We ran PBEsol on vanadium incorporated on the Si sublattice in zinc-blende GeSi (F-43m) (ordered approximant, q = -1 defect with 2 unpaired e⁻) (remark: from a small supercell, whose images affect the defect strongly) and found that its interatomic separation r(V-Ge) for the 4 Ge atoms closest to V is 2.43 Å and its V–Ge stretching force constant for the 4 nearest Ge neighbors is 8.1 eV/Å².